Computed values

WMoSeTe3 (Pmn21), sheet, 2 layers by DFT-HSE06 (remark: doubtful) → electron affinity 4.11 eV
rhombohedral Mg5Zn (#155), neutral Mg on the Zn site, 48-atom supercell by DFT (LDA) (remark: doubtful) → density of states within about 0.4 eV of the Fermi level 0.344 states/eV per atom